Compound; Symmetry; System; Functional; Remark; Result
gas-phase reaction [SnF2]2 → 2 SnF2; -; -; a collision-limit estimate on r²SCAN-D4//PBE0-D3(BJ); not checked against measurements; "log10 of an upper bound on the high-pressure rate constant in s⁻¹ (200 °C) 0.4; log10 of an upper bound on the high-pressure rate constant in s⁻¹ (300 °C) 3.5; log10 of an upper bound on the high-pressure rate constant in s⁻¹ (400 °C) 5.6"
fifth intermediate in the aqueous cleavage of the Si-N bond of Si(NH2)2F-N(SiH3)2 (a cluster model of silicon nitride) by H3PO4; -; "3 further explicit waters, etchant at 1 mol/L, associative path; at this point: adduct"; ωB97M-V/SMD//B3LYP-D4; -; "Si-N Wiberg bond order (bond to the leaving group) 0.44; intrinsic atomic orbital charge on the central Si 1.80 e; intrinsic atomic orbital charge on the leaving N -1.08 e"
gaseous Ru(EtCp)(dmpd); -; name: (2,4-dimethylpentadienyl)(ethylcyclopentadienyl)ruthenium (DER); binary-encounter-Bethe (BEB) theory on Hartree-Fock orbitals with an ωB97M-V threshold; "not checked against measurements; Hartree-Fock's electronic state may differ from DFT's"; "total electron-impact ionization cross section at 50 eV 36.3 Å²; total electron-impact ionization cross section at 70 eV 38.5 Å²; total electron-impact ionization cross section at 100 eV 37.5 Å²; total electron-impact ionization cross section at 200 eV 29.8 Å²; total electron-impact ionization cross section at 500 eV 17.5 Å²; total electron-impact ionization cross section at 1000 eV 10.6 Å²"
asymmetric 46.4° grain boundary (12 -11 5)/(16 -3 -5) (Σ29) in fcc Al; -; -; DFT (r2SCAN); a lower structure may exist; "excess volume per area 0.41 Å; shortest Al-Al distance 2.61 Å"
a-Al2O3 with a surface OH coverage of 7.2 per nm²; -; "bis(ethylbenzene)molybdenum adsorbed on a full inhibitor layer of (dimethylamino)trimethylsilane (bound by SiMe3(NMe2) + H* → SiC3H9* + C2H7N; 2.7 per nm²), less one molecule per cell,, 1.11 nm² periodic slab, gas held at 10 Pa"; transition-state theory on rev-vdW-DF2//r²SCAN+rVV10; "not checked against measurements; crowded by its periodic images; one patch of a glass that a learned potential made; the slab has a lower form; with estimated vibrations"; log10 of the equilibrium fractional coverage by the intact molecule, ignoring reactions (250 °C) -7.4
β-Si3N4(0001) with 6.0 NH2 and 6.0 NH per nm²; -; band of the N-H stretch of hydrogen-bonded NH bonded to two Si (one mode per cell) at the reacting site after the step N-H* + SiMe3(NMe2) → N-SiMe2(NMe2)* + CH4, 1.5 nm² cell; DFT-PBEsol; "not checked against measurements; the product may have lower forms"; infrared intensity (per cell, field normal to the surface) 66 km/mol
low-density non-crystalline InGaZnO4 (mass density 4.75 g/cm³); -; "O atom (bonded to 3 Ga; to 3 Ga and 1 Zn without the defect; 3.82 Å from the defect) at an O vacancy holding one H (charge -1; as H on metal; the missing O was bonded to 2 In and 1 Ga; nearest metals Ga at 1.9 Å, In at 2.0 Å, In at 2.2 Å, Zn at 3.3 Å and Zn at 3.4 Å)"; HSE06 on r²SCAN geometries; "such values missed their lab check; a learned potential made the glass; the structure isn't a minimum in HSE06; metals trap two of the electrons, and in HSE06 such forms are almost never as stable as charge +1"; quadrupole coupling C_Q of ¹⁷O 5.69 MHz
gas-phase reaction AgCl(NCMe) → AgCl + MeCN; -; NCMe: acetonitrile; ωB97M-V//PBE0-D3(BJ); not checked against measurements; "bond dissociation enthalpy at 298 K 106.4 kJ/mol; Gibbs energy of reaction at 298 K and 1 bar 65 kJ/mol; Gibbs energy of reaction at 500 K and 1 bar 34 kJ/mol; Gibbs energy of reaction at 700 K and 1 bar 5 kJ/mol"
the gas-phase reaction Ga(NMe2)2(OH) → Ga(NMe2)(OH) + NMe2; -; -; a collision-limit estimate on ωB97M-V//PBE0-D3(BJ); not checked against measurements; "log10 of an upper bound on the high-pressure rate constant in s⁻¹ (200 °C) -13.5; log10 of an upper bound on the high-pressure rate constant in s⁻¹ (300 °C) -7.7; log10 of an upper bound on the high-pressure rate constant in s⁻¹ (400 °C) -3.7"
O⁺ fragment ion production via e⁻ + TaO(NH2)3 → Ta(NH2)3 + O⁺ + 2e⁻ in the gas phase; -; -; ωB97M-V//ωB97X-D3(BJ); not checked against measurements; thermochemical threshold energy at 0 K 22.08 eV
amorphous In-Ga-Zn oxide (In:Ga:Zn = 2:1:2); -; Ga atom (bonded to 4 O at 1.83 to 1.87 Å), defect-free, quenched sample 3; DFT (r2SCAN); "such values missed their lab check; a learned potential made the glass; the sign means little, as η is near 1"; "quadrupole coupling C_Q of ⁷¹Ga -9.0 MHz; field-gradient asymmetry η 0.93"
the gas-phase dissociative ionization e⁻ + SbOCl3 → SbOCl2⁺ (rearranged) + Cl + 2 e⁻; -; -; r²SCAN-D4//ωB97X-D3(BJ); not checked against measurements; thermochemical threshold energy at 0 K 12.03 eV
model SiOCH: methylated a-SiO2, 2.8 Si-CH3 nm⁻², 1.4 OH nm⁻²; -; "reaction O-H* + Ru(EtCp)2 → O-Ru(EtCp)* + EtCpH (Ru(EtCp)2 = bis(ethylcyclopentadienyl)ruthenium) at a full inhibitor layer of benzoic acid (bound by PhCOOH + OH* → C7H5O2* + H2O; 0.7 per nm²), 1.45 nm² periodic slab, gas held at 10 Pa"; transition-state theory on r²SCAN+rVV10; "not checked against measurements; an unconfirmed saddle; one patch of a glass that a learned potential made; the slab may have a lower form; with estimated vibrations"; "Arrhenius activation energy of the reaction from the adsorbed state (250 °C) 2.35 eV; log10 of the prefactor of the reaction from the adsorbed state in s⁻¹ (250 °C) 13.2; log10 of the rate constant of the reaction from the adsorbed state in s⁻¹ (250 °C) -9.5; log10 of the reverse rate constant in s⁻¹ (250 °C) 8.4; log10 of the reaction probability per collision (250 °C) -22.9"
gas-phase reaction Fe(CO)5 → Fe(CO)4 + CO; -; -; a collision-limit estimate on r²SCAN-D4//PBE0-D3(BJ); "not checked against measurements; a ground state's spin is unsure"; "log10 of an upper bound on the high-pressure rate constant in s⁻¹ (200 °C) -0.4; log10 of an upper bound on the high-pressure rate constant in s⁻¹ (300 °C) 3.1; log10 of an upper bound on the high-pressure rate constant in s⁻¹ (400 °C) 5.5"
Ruddlesden-Popper form of Ca2ZrO4; -; stress-free, space group Pbca, the ideal Ruddlesden-Popper cell's axes a ≤ b, single domain at 0 K and fixed strain; r²SCAN+rVV10 with PBEsol's Born charges and ε∞; not checked against measurements; "permittivity between fields of ±1 MV/cm (along b) 22.7; polarization induced by 1 MV/cm (along b) 1.92 μC/cm²; energy density stored at 1 MV/cm (along b) 0.96 J/cm³"
pristine Cu(100); -; ordered monolayer of the alkyne C10H18 (R-C≡CH → RCC* + ½ H2, R = octyl), areal density 4.51 nm⁻², 2-molecule supercell; rev-vdW-DF2; -; "number of gauche bonds in the tails 0 per cell; mean number of bonds to the surface 6 per molecule; mean bond length from the molecule's C to the surface's Cu 2.16 Å"
a-InGaZnO (In:Ga:Zn = 3:1:2); -; "O atom (bonded to 1 In, 1 Ga and 1 Zn; 3.35 Å from the defect) at interstitial H (charge -1; as a hydroxyl; nearest metals Ga at 2.4 Å, In at 2.6 Å, In at 2.7 Å, Zn at 3.3 Å and In at 3.6 Å)"; LAK on r²SCAN geometries; "such values missed their lab check; a learned potential made the glass; it may ionize in a larger cell; metals trap two of the electrons, and in HSE06 such forms are almost never as stable as charge +1"; quadrupole coupling C_Q of ¹⁷O 4.66 MHz
H-saturated Si(100)-2×1 (two H per dimer, one on each Si); -; reaction Si-H* + SiHCl3 → Si-Cl* + SiH2Cl2 (ligand's swap with surface hydrogen), in-plane supercell area of 1.18 nm²; r²SCAN+rVV10; -; "Si-Cl distance at the transition state (a bond that the reaction forms) 2.58 Å; Si-H distance at the transition state (a bond that the reaction forms) 1.59 Å; Si-H distance at the transition state (a bond that the reaction breaks) 1.69 Å; Si-Cl distance at the transition state (a bond that the reaction breaks) 2.36 Å"
Ge–F bond cleavage in Ge(OH)3-F by H3PO4 in aqueous solution; -; 3 added explicit waters, c(etchant) = 1 mol/L, along the associative path; ωB97M-V/C-PCM//B3LYP-D4; this method missed its lab check; "Gibbs energy barrier at 25 °C (largest rise from the reactants or any minimum reached first) 42.4 kJ/mol; log10 of the Eyring rate per bond in s⁻¹ (25 °C, 1 mol/L of etchant) 5.4"
TiSi (titanium monosilicide); Pnma, No. 62; silicon self-interstitial (Si_i), lowest-energy non-dumbbell interstitial found, in an open site; DFT (r2SCAN); -; "relaxation volume (96-site supercell) 17.5 Å³; Bader charge of the interstitial Si atom -1.00 e"
shorted thin-film capacitor of wurtzite-structured Al0.67Sc0.33N(0001) with C-terminated TaC(111) as top and bottom electrodes; -; 8 cation layers thick, ordered alloy with minority cations in zigzag chains, rock-salt TaC strained to match the film, abrupt interfaces, single domain; LDA on r²SCAN+rVV10 geometries; the same calculation in HSE06 missed its lab check; "electron barrier (interface that the polarization points away from) 1.42 eV; electron barrier (interface that the polarization points toward) 1.77 eV; hole barrier (interface that the polarization points away from) 1.41 eV; hole barrier (interface that the polarization points toward) 1.07 eV"
gas-phase dissociative ionization e⁻ + SiHMeCl2 → SiHCl2 + CH3⁺ + 2 e⁻; -; -; B2GP-PLYP-D3(BJ)//ωB97X-D3(BJ); not checked against measurements; thermochemical threshold energy at 0 K 13.65 eV
gas-phase ion-pair formation e⁻ + SiF3(OSiMe3) → SiF2(OSiMe3)⁺ (rearranged) + F⁻ + e⁻; -; -; r²SCAN-D4//ωB97X-D3(BJ); not checked against measurements; thermochemical threshold energy at 0 K 9.63 eV
elementary step CH3NC* + O* → CH2NC* + OH* on Mo(110); -; -; harmonic transition-state theory on r²SCAN+rVV10//rev-vdW-DF2; the same calculation in rev-vdW-DF2 missed its lab check on barriers; "log10 of the forward rate constant in s⁻¹ (200 °C, per site at unit coverages) -6.2; log10 of the forward rate constant in s⁻¹ (300 °C, per site at unit coverages) -2.9; log10 of the forward rate constant in s⁻¹ (400 °C, per site at unit coverages) -0.6; log10 of the backward rate constant in s⁻¹ (300 °C, per site at unit coverages) 7.2"